Computed values

Compound & Symmetry & System & Theory & Cleavage energy Ecl [meV Å⁻²] & Mean in-plane tensile surface stress [N/m] \\
\hline
indium selenide (InSe2) & C2/m, no. 12 & (001) face, terminated by Se over In & r2SCAN+rVV10 & 18.3 & 0.2 \\
Y8C3N & R-3m & (0001) surface, ending in 4 Y over C3N & r2SCAN+rVV10 & 119.7 & 0.4 \\
Ge3F8 & P21/c, no. 14 & (10-2) face, terminated by GeF over F & r2SCAN+rVV10 & 23.9 & 0.3 \\
ScSbSe3 & P21/m, no. 11 & (001) face, terminated by Se over Se and Sb & r2SCAN+rVV10 & 17.2 & 0.0 \\